[r²SCAN+SOC] Sc4CoPt2 [R-3m]: MAE density = 1.49 MJ/m³, MCA energy = 1.2 meV per magnetic atom